DFT results

Pb4SnSTe4 [R-3m] by PBEsol (remark: doubtful: the gap is so narrow that the bands may be inverted) => hole mass (harmonic mean over directions) 0.102 m_e
CdCoAl4O8 [F-43m] by r²SCAN+rVV10 => net moment 0.21 μB per atom
MgNi2Al [P4/mmm] by mBEEF => energy of formation -0.52 eV per atom
In4Ga3N2As5 [R3m] by PBEsol => computed band gap 0.00 eV